formula & symmetry & case & method & remark & result \\
\hline
monoclinic HfO$_{2}$ & #14 & tin-on-hafnium substitution neighboring a nitrogen interstitial defect (Sn$_{Hf}$–N$_{i}$), charge -3, on the O site with 3 Hf at 2.04 to 2.14 Å, atom: Sn with 6 O at 2.04 to 2.32 Å and 1 N at 2.14 Å, part of the defect & r2SCAN ΔSCF & such values missed their lab check, which had only other elements & Sn 3d XPS chemical shift vs. Sn on the Hf site (q = 0) -0.87 eV; Sn 3d initial-state CLS vs. Sn_Hf (q = 0) -0.71 eV; final-state contribution to the Sn 3d core-level shift relative to Sn on the Hf site in charge state 0 -0.16 eV \\
rutile SnO2 & P42/mnm & Sb on Sn's site, charge +1, atom: Sn with 6 O at 2.05 to 2.11 Å, 3.2 Å from the defect & PBEsol ΔSCF on r2SCAN geometries & such values missed their lab check, which had only other elements & Sn 3d core-level shift relative to the perfect crystal 0.46 eV \\
alpha-SnO & P4/nmm & vacancy of O next to a vacancy of Sn, charge 0, atom: Sn with 4 O at 2.09 to 2.32 Å, 3.8 Å from the defect & PBEsol ΔSCF on r2SCAN geometries & such values missed their lab check, which had only other elements & Sn 3d core-level shift relative to the perfect crystal -0.21 eV \\